- the gas-phase abstraction Mo((CH3)3CN)2(N(CH3)2)2 + OH → Mo(CH3C(CH2)(CH3)N)((CH3)3CN)(N(CH3)2)2 + H2O: ωB97X-D3(BJ) newly formed O–H bond distance in product 2 0.96 angstrom, MBO of the newly formed O–H bond in product 2 1.00, Hirshfeld charge on O in the second product -0.33 e
- gas-phase oxidative addition Ru(acac)2(CO) + CH3OH → RuH(CH3O)(acac)2(CO), acac: acetylacetonate: ωB97X-D3(BJ) (remark: a species has a lower, rearranged form) r(O···H) in the product (cleaved bond) 3.45 angstrom, Mayer bond order of the broken O-H bond in the product 0.04, distance between the newly bonded Ru and O atoms in the product 1.92 angstrom, product Mayer bond order for the newly created Ru–O bond 0.83, distance between the newly bonded Ru and H atoms in the product 1.64 angstrom, product Mayer bond order for the newly created Ru–H bond 0.56